First-principles data

LiHgBi (Cmcm)
functional: PET-OMAD-S (machine-learned potential)
remark: doubtful: it includes the strain energy of another functional's geometry
enthalpy of formation: -0.22 eV per atom

ScSn2TaO6 (Fm-3m)
functional: DFT (PBEsol)
enthalpy of formation: -2.34 eV per atom

TiMoIrSi3 (Amm2)
functional: DFT (PBEsol)
enthalpy of formation: -0.44 eV per atom

Ga2Al5Bi7 (R3m)
functional: PET-OMat-S (machine-learned potential)
enthalpy of formation: 0.09 eV per atom